Computed values

compound; space group; functional; remark; ΔE_f [eV/atom]
In2Si2Te3S3; Cm; LDA; doubtful: it includes the strain energy of another functional's geometry; -0.4